Calculated properties

Task: estimate the mBEEF result for MgHg2ZnTe4 [R3m] (R3m order with 20% unlike pairs) (remark: doubtful: it includes the strain energy of another functional's geometry).
Answer: total energy with respect to the R3m configuration with 40% unlike-atom pairs 1.058 meV/atom